Task: estimate the r2SCAN result for dhcp aluminium.
Answer: mean surface energy of the equilibrium shape 0.97 J/m², share of the equilibrium shape on its main form of face 49 %, flatness of the equilibrium shape 1, elongation of the equilibrium shape 1, sphericity of the equilibrium shape 0.93 and formation energy of a 5 nm particle 0.140 eV per atom
Experiment gives Al (Fm-3m) a mean surface energy of 1.14 J/m² (at 23-32% of melting temperature, possibly oxidized surface, void annealing).

Q: What does r2SCAN give for Na4CaPd15 [P4/mmm]?
A: The calculated band gap is 0.0 eV.

Q: What does r2SCAN give for CeTaNb2C4 [R-3m]?
A: The volume is 12 Å³/atom.

Task: estimate the HSE06 result for Sr2PtO4 [I41/acd].
Answer: calculated band gap 2.0 eV

Q: What does r²SCAN+rVV10 give for Cs2Li7Sb3 [R3m]?
A: The shear modulus is 11 GPa and the Young's modulus is 25 GPa.

Q: What does HSE06 give for BeCN2 [P-1]?
A: The calculated band gap is 3.7 eV.

Task: estimate the r2SCAN result for ZrSe [I41md].
Answer: bulk modulus 127 GPa

Q: What does HSE06 give for Na26ScNb7O32 [P1]?
A: The calculated least direct gap is 4.47 eV.

Q: What does BEEF-vdW, on RPBE's structures give for the (010) surface of Nb2NiSeS4 [Cmcm]?
A: The adsorption energy of H by BEEF-vdW is 0.35 eV.

Q: What does HSE06 give for BaSn2O5 [P-1]?
A: The volume is 16 Å³/atom.

Q: What does HSE06 give for Hf2ZrGeO8 [I-42m]?
A: The calculated least direct gap is 6.08 eV and the calculated band gap with spin-orbit coupling is 5.99 eV.

Q: What does r²SCAN+rVV10 give for a (0001)-oriented hexagonal lanthanum sesquioxide surface [P-3m1]?
A: The surface energy is 1.0 J/m2.